Computed values

orthorhombic NbRhPt4 (Cmmm), (110)-oriented surface, terminated by half a plane of Rh, with Pt beneath / r2SCAN meta-GGA / work function Φ: 5.00 eV
C40 NbSi2, (0001)-oriented surface, NbSi2-terminated, with NbSi2 beneath / r2SCAN meta-GGA / work function Φ: 4.03 eV; vs lab value: NbSi2 (P6222): work function = 4.2 eV